First-principles data

compound & case & method & remark & net Ru growth per cycle (300 °C) [atoms/nm²] \\
\hline
thermal ALD of Ru on Ru(0001) from Ru(cymene)(chd), then CH3CH2I, then H2 & doses: 10 Pa for 2 s then 100 Pa for 10 s then 100 Pa for 10 s, with 5 s purges, chd: 1,3-cyclohexadiene, cymene: p-cymene & a mean-field microkinetic model on r2SCAN+rVV10//rev-vdW-DF2 (worse than guessing on published processes) & this model missed its lab check; the model has no sink for the precursor's carbon, so any that stays limits growth; no growth of Ru, with solid C favoured; that may be false, as this functional puts deposition too far uphill & 0.035 \\